Simulation summary

Crystal; Case; Theory; Remark; Smallest pseudocubic lattice constant [Å]; Intermediate edge length of the pseudocubic cell [Å]; Longest pseudocubic lattice constant [Å]
antipolar o-Hf₀.₅Zr₀.₅O₂ (Pbca) with 3.12% Zn cation substitution compensated by 1.56% vacancies on the O sublattice; unstressed, disorder represented by a single Zr₁₆Hf₁₅ZnO₆₃ quasirandom cell; DFT (LDA); not checked against measurements; 4.965; 5.028; 5.186
monoclinic (P21/c) Hf0.5Zr0.5O2 with Lu on 18.8% of the cation sites and compensating vacancies on 4.69% of the O sites; stress-free, one quasi-random Hf13Zr13Lu6O61 cell; DFT-r2SCAN; "not checked against measurements; the monoclinic phase is strongly distorted"; 5.190; 5.195; 5.334